DFT results

At the HSE level, a silicon dangling bond back-bonded to three nitrogen atoms near the interface of Si3N4 with the (1-100) surface of GaN (5.0 Å into the amorphous Si3N4 from interface 2) (remark: one site in one model; one charge is only metastable; this method missed its lab check; includes rebonding) shows a vertical level above valence band of GaN (charge -1 to 0) of 1.77 eV, a relaxation energy after the vertical transition (charge -1 to 0) of 1.65 eV and a mass-weighted displacement ΔQ between the charge states (0/-1) of 9.6 amu^½ Å.